Computed values

## SrHfPt$_{2}$Bi$_{2}$ intermetallic (#160)
r2SCAN+rVV10 results
density of states within about 0.4 eV of the Fermi energy: 0.195 states/eV per atom

## Ge$_{3}$Sn$_{2}$SiN$_{8}$ (#166)
vdW-DF-cx results
computed largest eigenvalue gap in the neighborhood of the Fermi level: 1.467 eV
computed gap between the highest occupied and lowest unoccupied levels: 1.467 eV